Calculated properties

CuCd2InS4 in I-42m, pair: Cd Cu | PET-MAD, in a cluster expansion on structures that the potential relaxed and DFT didn't (remark: not scaled to DFT) | ordering energy ΔE_ord (CE of a machine-learned interatomic potential, with scaling to DFT): 12 meV per atom